| compound | system | theory | remark | result |
|---|---|---|---|---|
| perovskite BaZrO3 with 1 La for Ba and 1 Na for Ba in 8 formula units | lowest arrangement found, stress-free, space group P-4m2 | r2SCAN+rVV10 | not checked against measurements | mean zirconium–ligand distance 2.100 Å; d_min of Zr bonds 2.084 Å; Zr effective coordination number 6; maximum Zr displacement from the ideal position 0.03 Å; maximum O displacement from the ideal position 0.34 Å |
| 180-degree domain wall lying in (010) in ferroelectric Pca21 ZrO₂ | with the tetragonal pattern reversed and the polar layers in register, which is locally Pbca | r2SCAN+rVV10 | - | Zr mean bond length (moving domain wall, transition state) 2.196 Å |